| Formula | Space group | System | Method | Remark | Result |
|---|---|---|---|---|---|
| InScLiCa | F-43m, #216 | - | DFT (LDA) | - | near-Fermi-level density of states (DOS, window half-width ≈ 0.2 eV) 0.754 states/eV per atom; average v<sub>F</sub> 2.906 10⁵ m/s |
| PbFe<sub>3</sub>Ge<sub>2</sub> | P-6m2, #187 | - | AM05 | - | near-Fermi-level density of states (DOS, window half-width ≈ 0.2 eV) 0.849 states/eV per atom; near-E<sub>F</sub> spin polarization -16.43 %; maximum atom-resolved spin moment 2.182 μ_B |
| SnZrY | P4/nmm, #129 | using the YZrBi cell parameters | DFT (r2SCAN) | - | near-Fermi-level density of states (DOS, window half-width ≈ 0.2 eV) 0.662 states/eV per atom |
| Zr3NbGa2C2 | P3m1 | on the lattice of Zr3NbAl2C2 | DFT-PBEsol | - | near-Fermi-level density of states (DOS, window half-width ≈ 0.2 eV) 0.358 states/eV per atom |
| Pd<sub>5</sub>Mg | Cmmm, #65 | - | HISS | - | near-Fermi-level density of states (DOS, window half-width ≈ 0.2 eV) 0.523 states/eV per atom; G<sub>H</sub> 43.00 GPa; Hill-averaged Young's modulus 117.5 GPa; ν (Hill average) 0.366; longitudinal wave velocity of the polycrystalline aggregate 4.470 km s⁻¹; polycrystalline shear wave velocity 2.054 km s⁻¹ |
| BaPt2As | I-42d | -3% uniaxial strain along [110] | hybrid DFT (HSE06) | doubtful | near-Fermi-level density of states (DOS, window half-width ≈ 0.2 eV) 0.205 states/eV per atom |
| VSn | P6/mmm | - | WC | - | near-Fermi-level density of states (DOS, window half-width ≈ 0.2 eV) 0.868 states/eV per atom |
| ordered PbSi<sub>0.5</sub>Ge<sub>1.5</sub> | Cm, #8 | at 6 GPa | r2SCAN+SOC | - | near-Fermi-level density of states (DOS, window half-width ≈ 0.2 eV) 0.051 states/eV per atom |
| Zn<sub>3</sub>AuPd<sub>2</sub> | P4/mmm, #123 | +1.5% (001) biaxial strain | DFT-PBEsol | - | near-Fermi-level density of states (DOS, window half-width ≈ 0.2 eV) 0.310 states/eV per atom; strain energy 1.360 meV/atom; average in-plane normal stress (+ tensile, − compressive) 1.044 GPa |
| Zn<sub>2</sub>AgZr<sub>3</sub> | P4/mmm, #123 | - | TM | - | near-Fermi-level density of states (DOS, window half-width ≈ 0.2 eV) 0.645 states/eV per atom |
| AgPdO<sub>2</sub> | Pmna, #53 | - | SCAN+rVV10 | - | near-Fermi-level density of states (DOS, window half-width ≈ 0.2 eV) 0.471 states/eV per atom |
| NbHf<sub>2</sub>Se<sub>2</sub>Te<sub>4</sub> | P3m1, #156 | [11-20] axis strained uniaxially by +1.5% | TM | - | near-Fermi-level density of states (DOS, window half-width ≈ 0.2 eV) 0.406 states/eV per atom |
| rhombohedral BaBiO3 | R-3 | -1.6% uniaxial strain along [0001] | rMS-RPBEl | - | near-Fermi-level density of states (DOS, window half-width ≈ 0.2 eV) 0.076 states/eV per atom; strain energy 1.830 meV/atom; uniaxial stress (tension positive) -1.959 GPa |
| ordered Ga<sub>0.25</sub>Al<sub>0.75</sub> | Cmmm, #65 | - | SCAN+rVV10 | - | near-Fermi-level density of states (DOS, window half-width ≈ 0.2 eV) 0.369 states/eV per atom |
| SnZnCu<sub>2</sub>SeTe<sub>3</sub> | Cm, #8 | +2% (001) biaxial strain | r2SCAN-L | - | near-Fermi-level density of states (DOS, window half-width ≈ 0.2 eV) 0.071 states/eV per atom |
| Al<sub>5</sub>Rh<sub>3</sub> | P-6m2, #187 | - | optB86b-vdW | doubtful | near-Fermi-level density of states (DOS, window half-width ≈ 0.2 eV) 0.533 states/eV per atom |
| TaN | Pm-3m, #221 | using the WN cell parameters | DFT-PBEsol | - | near-Fermi-level density of states (DOS, window half-width ≈ 0.2 eV) 0.674 states/eV per atom; Drude ħω_p (rms average over x, y and z) 5.394 eV; orientation-averaged ρλ product 7.496 10⁻¹⁶ Ω m² |
| Co<sub>2</sub>ScSi<sub>2</sub> | I4/mmm, #139 | - | hybrid DFT (HSE06) | - | near-Fermi-level density of states (DOS, window half-width ≈ 0.2 eV) 0.250 states/eV per atom |
| ordered Sn<sub>0.5</sub>Ge<sub>0.5</sub> | P3m1, #156 | at 4.5 GPa | DFT-PBEsol | - | near-Fermi-level density of states (DOS, window half-width ≈ 0.2 eV) 0.151 states/eV per atom |
| SnPdAu | F-43m, #216 | - | N12 | - | near-Fermi-level density of states (DOS, window half-width ≈ 0.2 eV) 0.473 states/eV per atom; average v<sub>F</sub> 9.188 10⁵ m/s |
| Zn<sub>3</sub>PdCu<sub>2</sub> | P4/mmm, #123 | - | DFT (r2SCAN) | - | near-Fermi-level density of states (DOS, window half-width ≈ 0.2 eV) 0.285 states/eV per atom; Drude ħω_p (rms average over x, y and z) 8.170 eV; in-plane Drude plasma frequency 8.416 eV; Drude plasma frequency for light polarized along c 7.653 eV; orientation-averaged ρλ product 8.225 10⁻¹⁶ Ω m²; in-plane ρλ product 7.594 10⁻¹⁶ Ω m² |
| Ti2SnS2Se4 | P3m1 | - | rVV10 | - | near-Fermi-level density of states (DOS, window half-width ≈ 0.2 eV) 0.195 states/eV per atom; G<sub>H</sub> 20.82 GPa; Hill-averaged Young's modulus 52.69 GPa; elastic constant C<sub>11</sub> 111.8 GPa; elastic constant C<sub>12</sub> 29.01 GPa; elastic constant C<sub>13</sub> 15.47 GPa |
| orthorhombic WP | - | +1% (010) biaxial strain | hybrid DFT (HSE06) | - | near-Fermi-level density of states (DOS, window half-width ≈ 0.2 eV) 0.289 states/eV per atom; strain energy 5.020 meV/atom; average in-plane normal stress (+ tensile, − compressive) 5.358 GPa |
| CuNiLa<sub>2</sub> | Amm2, #38 | using the La<sub>2</sub>PdCu cell parameters | r2SCAN+rVV10 | - | near-Fermi-level density of states (DOS, window half-width ≈ 0.2 eV) 0.956 states/eV per atom; average v<sub>F</sub> 3.291 10⁵ m/s |
| Ru<sub>5</sub>Ta | Cmmm, #65 | using the TaNi<sub>5</sub> cell parameters | DFT (r2SCAN) | - | near-Fermi-level density of states (DOS, window half-width ≈ 0.2 eV) 0.733 states/eV per atom |
| PdTiHf | P4/nmm, #129 | using the HfTiCu cell parameters | vdW-DF-cx | - | near-Fermi-level density of states (DOS, window half-width ≈ 0.2 eV) 0.841 states/eV per atom |
| TiPt | P21/m | - | DFT (LDA) | - | near-Fermi-level density of states (DOS, window half-width ≈ 0.2 eV) 0.887 states/eV per atom; average v<sub>F</sub> 3.484 10⁵ m/s |
| Ba2AuCu | Fm-3m | - | DFT (r2SCAN) | - | near-Fermi-level density of states (DOS, window half-width ≈ 0.2 eV) 0.882 states/eV per atom; Drude ħω_p (rms average over x, y and z) 5.145 eV; orientation-averaged ρλ product 11.62 10⁻¹⁶ Ω m² |
| PtTe | R-3m, #166 | [1-100] axis strained uniaxially by +1.2% | r2SCAN+D3(BJ) | - | near-Fermi-level density of states (DOS, window half-width ≈ 0.2 eV) 0.443 states/eV per atom; average v<sub>F</sub> 8.288 10⁵ m/s; strain energy 0.869 meV/atom; uniaxial stress (tension positive) 1.000 GPa |
| Al<sub>4</sub>FeTi<sub>3</sub> | P4/mmm, #123 | using the Mn<sub>3</sub>FeAl<sub>4</sub> cell parameters | vdW-DF-C09 | - | near-Fermi-level density of states (DOS, window half-width ≈ 0.2 eV) 0.828 states/eV per atom |
| Al<sub>4</sub>Ga<sub>3</sub>ZnSr<sub>2</sub> | P-4m2, #115 | using the La<sub>2</sub>ZnGa<sub>3</sub>Al<sub>4</sub> cell parameters | r2SCAN+SOC | - | near-Fermi-level density of states (DOS, window half-width ≈ 0.2 eV) 0.224 states/eV per atom |
| Zn3IrAu2 | P4/mmm | - | hybrid DFT (HSE06) | - | near-Fermi-level density of states (DOS, window half-width ≈ 0.2 eV) 0.192 states/eV per atom; G<sub>H</sub> 54.60 GPa; Hill-averaged Young's modulus 145.2 GPa; elastic constant C<sub>11</sub> 215.3 GPa; elastic constant C<sub>12</sub> 106.8 GPa; elastic constant C<sub>13</sub> 116.5 GPa |